Compound & Symmetry & Case & Theory & Remark & Result & lab value \\
\hline
monoclinic O5 Pb1 S2 & P21/c & lattice parameters set to PbSe2O5 values & DFT-PBEsol & - & calculated lowest direct band-gap energy E_dir 3.638 eV & - \\
rhombohedral Si3 Sn7 & R3m & - & SevenNet-l3i5 (machine-learned potential) & - & average volume per atom 31.2 A^3/atom & - \\
tetragonal Ba2 O1 S1 & P4/mmm & - & DFT (r2SCAN) & - & cell parameter a 4.291 angstrom; length of lattice vector c 6.074 angstrom; D_calc 4.792 g/cm3; average nearest-neighbour interatomic distance 3.034 angstrom & - \\
trigonal Hg5 Mg1 S3 Se3 & P3m1 & - & DFT (r2SCAN) & - & average volume per atom 27.3 A^3/atom & - \\
hexagonal S2 W1 & P63/mmc & biaxially strained by -1.2% in the (0001) plane & PBE+D3(BJ) & - & elastic strain energy 5.128 meV/atom; average in-plane normal stress (+ tensile, − compressive) -3.815 GPa & - \\
orthorhombic Ni1 Pd1 Pt2 & Pmmm & - & DFT-PBE & - & magnetic moment 0.43 Bohr magnetons per atom & - \\
tetragonal La1 Na1 O6 Ti2 & P4/mmm & - & hybrid DFT (HSE06) & - & calculated energy band gap 3.48 eV & - \\
trigonal Hg6 S1 Se4 Te1 & P3m1 & - & MACE-MPA-0 (machine-learned potential) & - & formation energy -0.18 eV per atom & - \\
trigonal Ag1 Ta2 & P-3m1 & - & DFT (LDA) & - & average volume per atom 17.0 A^3/atom & - \\
monoclinic Ge1 O3 Zn1 & C2/c & under uniaxial strain of +2.4% in the [001] direction & DFT-PBE & - & cell parameter a 10.34 angstrom; lattice constant b 9.561 angstrom; length of lattice vector c 5.622 angstrom; D_calc 4.818 g/cm3; average nearest-neighbour interatomic distance 1.824 angstrom; minimum first-shell coordination distance d_min of O 1.776 angstrom & - \\
Ca2SnPbO6 & Fm-3m & - & WC & doubtful: the gap is so narrow that the bands may be inverted & CBM effective mass 0.13 mₑ & - \\
WMoTe4 & - & sheet & SCAN & - & ionisation energy 4.89 eV & - \\
cubic Ba2 O6 Ti1 Zr1 & Fm-3m & at p = 6 GPa & PET-OMAD-S+D3(BJ) (machine-learned potential) & - & average volume per atom 12.8 A^3/atom & - \\
1T-SnSSe & - & under biaxial strain of +1.6% in the (0001) plane, other dimensions fixed & GW (G0W0 from PBE) & - & calculated lowest direct band-gap energy E_dir 1.480 eV & - \\
orthorhombic Ag2 Au1 Pd1 & Pmm2 & under biaxial strain of -3% in the (001) plane, other dimensions fixed & EAM (force field) & - & elastic strain energy 31.38 meV/atom; average in-plane normal stress (+ tensile, − compressive) -11.13 GPa & - \\
Si6C5Ge & R3 & - & r²SCAN+rVV10 & - & calculated lowest direct band-gap energy E_dir 1.977 eV & - \\
trigonal C1 Si1 Sn1 Zr1 & P3m1 & - & DFT-PBEsol & - & DOS(E_F) 0.582 states/eV per atom & - \\
monoclinic In3 N8 Sc4 Y1 & Pm & - & revPBE & - & CBM effective mass 0.40 mₑ & - \\
monoclinic Mg1 O3 Si1 & C2/m & biaxially strained by +4.5% in the (001) plane & HSE06@PBE & - & calculated energy band gap 5.85 eV & unstrained Mg1 O3 Si1 (enstatite, Pbca): band gap = 8.8 eV (300 K, normal-incidence specular reflectance) \\
cubic Ag1 Cl6 Cs2 La1 & Fm-3m & - & DFT-PBE & - & calculated lowest direct band-gap energy E_dir 3.645 eV & - \\
TaZrTi2Si4 & Pmmm & - & WC & - & average volume per atom 15.5 A^3/atom & - \\
tetragonal Cl4 Cs2 Fe1 & I4/mmm & - & DFT-PBE & - & DOS(E_F) 0.930 states/eV per atom; spin polarization ratio near the Fermi energy -100 %; largest local spin magnetic moment μ_spin 3.528 μ_B & - \\
orthorhombic Al1 In4 P5 & Imm2 & - & DFT-PBE & - & formation energy -0.31 eV per atom & - \\
Re3SnS6Se2 & Pm & - & DFT (LDA) & - & average DOS within approximately ±0.4 eV of the Fermi level 0.322 states/eV per atom & - \\